Simulation summary

Al2O3(0001) (α phase, clean surface), C atom (bonded to 3 H and Ga, and to Al of the surface) of intact adsorbed GaMe3, θ = 0.73 nm⁻² by PBEsol ΔSCF on r2SCAN+rVV10 geometries (remark: its lab check passed, but had no case like this; at best metastable, as a reacted form is lower) => binding energy E_b of the carbon 1s level with respect to the vacuum level of the surface without adsorbates (calibrated to one measured line) 289.67 eV